crystal; symmetry; system; experiment; functional; remark; result
Mg2SiO4; C2/m; -; Mg2SiO4 (Pnma): formation enthalpy -2174 kJ/mol (298 K); RPA@r²SCAN; -; ΔE_f -2.88 eV/atom
Hg₅MgS₂Te₄; P3m1; -1.2% biaxial strain in the (0001) plane; -; DFT (LDA); -; cell volume per atom 29.9 A^3/atom
Ag2O; Pnma; -; -; DFT-r2SCAN; -; density of electronic states g(E) within roughly 0.4 eV on either side of the Fermi level 0.213 states/eV per atom
CdHg₃Mg₄S₂Se₆; Cm; -1% uniaxial strain along [010]; -; DFT-PBEsol; -; cell volume per atom 26.5 A^3/atom
BaCoF₆; R-3m; -; -; TASK; -; net magnetization 0.62 μB per atom
C₃N₆ScY; Cm; -; -; DFT-HSE06; -; "calculated direct band gap 3.483 eV; 50th-percentile optical transition energy 7.835 eV"
AgAuIn₄Zr₂; Amm2; -; -; MACE-MPA-0 (machine-learned potential); without LO-TO splitting; ω_max(Γ) 175 1/cm
AgAl₃Ba₂Tl₄; P-4m2; -; -; DFT-r2SCAN; -; ΔE_f -0.24 eV/atom
CdS2O7; P-1; -; -; DFT-PBEsol; -; effective mass of electrons 0.61 m₀
Ga₄Li₃Mg; P-4m2; -; -; PET-OMAD-S (machine-learned potential); without LO-TO splitting; ω_max(Γ) 348 1/cm
Pb2Hg3S4Se; Imm2; -; -; DFT-PBEsol; -; ΔE_f -0.20 eV/atom
barium metasilicate; P2₁2₁2₁; -; -; DFT-PBEsol; -; cell volume per atom 15.8 A^3/atom